Calculated properties

the gas-phase ion-pair formation e⁻ + AlCl2(dmae) → AlCl(dmae)⁺ + Cl⁻ + e⁻ (dmae: 2-dimethylaminoethoxo) was studied in r²SCAN-D4//ωB97X-D3(BJ) (remark: not checked against measurements), where its thermochemical threshold at 0 K equals 7.44 eV.
Within ωB97M-V//ωB97X-D3(BJ), dissociative ionization of gaseous WCl5(AsH3) to WCl5⁺ + AsH3 + 2e⁻ by electron impact (remark: not checked against measurements) is found to have a thermochemical threshold at 0 K of 9.30 eV.
Within ωB97M-V//ωB97X-D3(BJ), the gas-phase dissociative electron attachment e⁻ + GaMe(OEt) → GaMe + OEt⁻ (remark: not checked against measurements) is found to have a thermochemical threshold at 0 K of 0.62 eV.
Within B2GP-PLYP-D3(BJ)//ωB97X-D3(BJ), the electron-induced heterolytic cleavage PtOF2 → PtOF⁺ + F⁻ in the gas phase (remark: not checked against measurements; spin-contaminated) is found to have a thermochemical threshold at 0 K of 10.39 eV.
the gas-phase dissociative electron attachment e⁻ + RhCp(C4H6) → RhCp⁻ + 1,3-C4H6 (ligand: butadiene) was studied in PBE0-D3(BJ)//ωB97X-D3(BJ) (remark: not checked against measurements), where its thermochemical threshold at 0 K equals 2.65 eV.
the fragmentation of an isolated FeH(CO) molecule into FeH⁻ and CO upon electron attachment was studied in r²SCAN-D4//ωB97X-D3(BJ) (remark: not checked against measurements), where its thermochemical threshold at 0 K equals 1.05 eV.
Within B2GP-PLYP-D3(BJ)//ωB97X-D3(BJ), PS(g) + e⁻ → P⁻(g) + S(g) (remark: not checked against measurements) is found to have a thermochemical threshold at 0 K of 3.72 eV.
Within PBE0-D3(BJ)//ωB97X-D3(BJ), the gas-phase dissociative ionization e⁻ + CuF → Cu⁺ + F + 2 e⁻ (remark: not checked against measurements) is found to have a thermochemical threshold at 0 K of 11.93 eV.
the gas-phase dissociative electron attachment e⁻ + GaF3(PMe3) → GaF2(PMe3)⁻ (as loosely held pieces) + F was studied in B2GP-PLYP-D3(BJ)//ωB97X-D3(BJ) (remark: not checked against measurements), where its thermochemical threshold at 0 K equals 3.71 eV.
Within ωB97M-V//ωB97X-D3(BJ), the electron-induced heterolytic cleavage CI3 → CI2⁺ + I⁻ in the gas phase (remark: not checked against measurements) is found to have a thermochemical threshold at 0 K of 7.13 eV.
Within r²SCAN-D4//ωB97X-D3(BJ), the gas-phase dissociative ionization e⁻ + WCl5(OEt) → WCl4(OEt) + Cl⁺ + 2 e⁻ (remark: not checked against measurements) is found to have a thermochemical threshold at 0 K of 15.68 eV.
Within ωB97M-V//ωB97X-D3(BJ), the gas-phase dissociative ionization e⁻ + FSO3H → SO2(OH) + F⁺ + 2 e⁻ (parent molecule: fluorosulfonic acid) (remark: not checked against measurements) is found to have a thermochemical threshold at 0 K of 22.00 eV.